At the LDA level, a 5-layer stack of WSe2 in AbA BaB CbC BaB AbA stacking (sites lettered from the bottom, anions in capitals) (remark: not checked against measurements) shows a difference in mean electrostatic potential at the atomic sites (layer 2 minus layer 1, counted from the bottom) of 14.3 mV, a difference in mean electrostatic potential at the atomic sites (layer 3 minus layer 2, counted from the bottom) of 61.9 mV, a difference in mean electrostatic potential at the atomic sites (layer 4 minus layer 3, counted from the bottom) of -61.9 mV and a difference in mean electrostatic potential at the atomic sites (layer 5 minus layer 4, counted from the bottom) of -14.3 mV.
At the rev-vdW-DF2 with spin-orbit coupling level, a 4-layer stack of BN in Ab Bc Ca Bc stacking (sites lettered from the bottom, anions in capitals) (remark: not checked against measurements) shows a difference in mean electrostatic potential at the atomic sites (layer 2 minus layer 1, counted from the bottom) of 162.6 mV, a difference in mean electrostatic potential at the atomic sites (layer 3 minus layer 2, counted from the bottom) of 135.3 mV and a difference in mean electrostatic potential at the atomic sites (layer 4 minus layer 3, counted from the bottom) of -156.6 mV.
According to LDA, multilayer WS2 (layers: 5, stacking: AbA BcB AbA CaC AbA) (sites lettered from the bottom, anions in capitals) (remark: not checked against measurements) has a difference in mean electrostatic potential at the atomic sites (layer 2 minus layer 1, counted from the bottom) of -65.5 mV, a difference in mean electrostatic potential at the atomic sites (layer 3 minus layer 2, counted from the bottom) of 77.1 mV, a difference in mean electrostatic potential at the atomic sites (layer 4 minus layer 3, counted from the bottom) of 77.9 mV and a difference in mean electrostatic potential at the atomic sites (layer 5 minus layer 4, counted from the bottom) of -90.3 mV.
According to r²SCAN+rVV10, a 5-layer stack of MoS2 in AbA CaC AcA CaC AcA stacking (sites lettered from the bottom, anions in capitals) (remark: not checked against measurements) has a difference in mean electrostatic potential at the atomic sites (layer 2 minus layer 1, counted from the bottom) of 62.2 mV, a net electron transfer from layer 1 to the overlying layer 2 of -1.80 ×10¹² cm⁻², a difference in mean electrostatic potential at the atomic sites (layer 3 minus layer 2, counted from the bottom) of 0.0 mV, a net electron transfer from layer 2 to the overlying layer 3 of 0.03 ×10¹² cm⁻², a difference in mean electrostatic potential at the atomic sites (layer 4 minus layer 3, counted from the bottom) of -0.2 mV and a net electron transfer from layer 3 to the overlying layer 4 of 0.00 ×10¹² cm⁻².